Calculated properties

compound	space group	case	theory	remark	result
Sn₄S₄Se₃Te	Pm, #6	neutral V_S center (site 3 of 4), 24-atom supercell, referenced to the pure elements	PET-MAD-S 1.6 (machine-learned potential)	doubtful: it includes the strain energy of another functional's geometry	formation enthalpy 1.53 eV
yttrium iridium phosphide YIr₂P₂	-	(100)-oriented film, around 8 Å in thickness, indices relative to the ordered structure's axes	HSE06	-	calculated VBM–CBM gap 0.00 eV